Simulation summary

r2SCAN ΔSCF on r2SCAN+rVV10 geometries run on pristine cobalt (0001) substrate, surface Co atom (bonded to 9 Co, and to Cl and Al of the adsorbate; level with the adsorbate-free surface's top heavy atom) beside intact adsorbed AlMe2Cl, coverage 1.19 per nm² (remark: its lab check passed, but had no case like this; partly dissociated, with a bond stretched by over 18%; its calibration, in a metal, may not carry over; at best metastable, as a reacted form is lower; about the mean of a spin-split line) finished: Co 2p3/2 BE (vs. EF, one-point calibration to experiment) = 778.30 eV
RPBE ΔSCF on r2SCAN+rVV10 geometries run on bare TiN(100), Co atom (in C11H10Co2O5; bonded to 5 C and Co, and to Ti of the surface) of the adsorbed product of the step CCTBA → CO* + C11H10Co2O5* (CCTBA dissociates at its Co-C bond), coverage 0.86 per nm² (remark: its lab check passed, but had no case like this; its calibration, in a metal, may not carry over; the product may have lower forms; less sure for a transition metal in a compound) finished: Co 2p3/2 BE (vs. EF, one-point calibration to experiment) = 780.03 eV